Q: What does MACE-MPA-0 (machine-learned potential) give for intermetallic MnFe4Co2Pt (space group I4/mmm, no. 139)?
A: The ΔEf is 0.0 eV/atom.

Task: estimate the hybrid DFT (HSE06) result for the lanthanum scandium indium oxide La2ScInO6 (space group P2_1/c, no. 14) (under an applied pressure of 3 GPa).
Answer: a-axis lattice constant 8.121 angstrom, lattice constant b 5.656 angstrom, unit cell dimension c 5.829 angstrom, mass per unit volume 6.618 g cm⁻³, nearest-neighbor distance averaged over all atoms 2.158 angstrom and shortest La–neighbor distance in the first coordination shell 2.364 angstrom

Task: estimate the hybrid DFT (HSE06) result for intermetallic PtCu5 (space group P4/mmm, no. 123).
Answer: ΔEf -0.1 eV/atom

Q: What does DFT (r2SCAN) give for Al3GaNPAs2 (space group Cm)?
A: The a-axis lattice constant is 7.510 angstrom, the lattice constant b is 7.499 angstrom, the unit cell dimension c is 6.448 angstrom, the mass per unit volume is 3.883 g cm⁻³, the nearest-neighbor distance averaged over all atoms is 2.132 angstrom and the conventional unit cell angle β is 125.5 degrees.

Task: estimate the DFT (PBEsol) result for intermetallic FeCo2Sn (space group P4/mmm, no. 123).
Answer: nearest-neighbor distance averaged over all atoms 2.561 angstrom, a-axis lattice constant 4.065 angstrom, unit cell dimension c 3.117 angstrom and average nearest-neighbor distance at the 8-coordinate Sn site 2.561 angstrom

Task: estimate the SevenNet-0 (machine-learned potential) result for YInTeSe (space group R3m).
Answer: bulk modulus 33 GPa

Task: estimate the WC result for the barium hafnium bismuth oxide BaHfBi2O8 (space group C2/m, no. 12).
Answer: calculated lowest direct bandgap 0.729 eV

Q: What does PET-OMat-S (machine-learned potential) give for TiTcNiAl (space group F-43m)?
A: The vL (polycrystal) is 6.443 km s⁻¹, the transverse elastic wave velocity in the polycrystal is 3.515 km s⁻¹ and the Debye characteristic temperature from elastic data is 488.7 K.

Task: estimate the DFT (r2SCAN) result for Bi1 Na1 O6 Sr1 Ti1 (space group F-43m, no. 216) (remark: doubtful).
Answer: calculated lowest direct bandgap 1.435 eV

Q: What does MACE-MPA-0 (machine-learned potential) give for intermetallic Ni2Fe3Co2 (space group Imm2, no. 44)?
A: The shear modulus (VRH average) is 68.90 GPa, the Hill Young's modulus EH is 181.5 GPa, the isotropic Poisson ratio (VRH) is 0.318, the vL (polycrystal) is 5.551 km s⁻¹, the transverse elastic wave velocity in the polycrystal is 2.870 km s⁻¹ and the Debye characteristic temperature from elastic data is 424.8 K.

Q: What does GFN1-xTB (tight binding) give for Al1 Ga6 P6 Sb1 (space group R3m, no. 160)?
A: The mean atomic volume is 23 Å³ per atom.

Q: What does rev-vdW-DF2 give for As1 Ca1 Li2 P1 (space group Fmm2, no. 42) (Fmm2 ordering)?
A: The density of states N(E) averaged over approximately EF ± 0.4 eV is 0.172 states/eV per atom.

Q: What does DFT (PBEsol) give for the strontium cobalt palladium oxide SrCoPdO6 (space group P-31m, no. 162) (+2% [0001] uniaxial strain, lateral dimensions fixed) (remark: doubtful: a missing or small moment may come from starting with too little spin, or none)?
A: The net magnetization is 0.2 μB/atom.

Task: estimate the vdW-DF-cx result for intermetallic Ag4CuAl3 (space group P2/m, no. 10).
Answer: mean atomic volume 16 Å³ per atom

Q: What does PET-OMat-S+D3(BJ) (machine-learned potential) give for Cl7 Fe1 S1 (space group P1, no. 1)?
A: The shear modulus (VRH average) is 6.03 GPa, the Hill Young's modulus EH is 15.26 GPa and the isotropic Poisson ratio (VRH) is 0.265.

Task: estimate the DFT-LDA result for tetragonal Mo5Si3.
Answer: density of states N(E) averaged over approximately EF ± 0.4 eV 0.661 states/eV per atom

Task: estimate the TM result for RhCo3Ag3Cu (space group P-4m2) (-2.25% biaxial strain in the (110) plane).
Answer: density of states N(E) averaged over approximately EF ± 0.2 eV 0.866 states/eV per atom, spin polarization ratio near the Fermi energy -64.80 % and largest local spin magnetic moment μ_spin 1.901 μB

Task: estimate the DD-r2SCANH result for B1 Li1 Se2 (space group I-42d, no. 122) (-1.5% [001] uniaxial strain).
Answer: calculated lowest direct bandgap 3.231 eV and median energy of optical transitions 7.324 eV

Q: What does rev-vdW-DF2 give for TaSn2SSe5 (space group P3m1) (-2.25% biaxial strain in the (0001) plane, other dimensions held)?
A: The calculated E_gap is 0.0 eV.

Task: estimate the MACE-MPA-0 (machine-learned potential) result for intermetallic CrCo5 (space group P4/mmm, no. 123).
Answer: ΔEf 0.1 eV/atom

Q: What does TASK give for the barium strontium ruthenium oxide BaSrRu2O6 (space group Imm2, no. 44)?
A: The calculated E_gap is 0.0 eV.

Task: estimate the r2SCAN+rVV10 result for the tin oxide SnO (space group Pnma, no. 62).
Answer: shear modulus (VRH average) 14.70 GPa, Hill Young's modulus EH 35.75 GPa and isotropic Poisson ratio (VRH) 0.216

Q: What does r2SCAN+D3(BJ) give for the platinum palladium selenide Pt2PdSe6 (space group P-31m, no. 162)?
A: The density of states N(E) averaged over approximately EF ± 0.2 eV is 0.236 states/eV per atom.

Task: estimate the HISS result for intermetallic TaNbRu4 (space group P-3m1, no. 164).
Answer: calculated E_gap 0.0 eV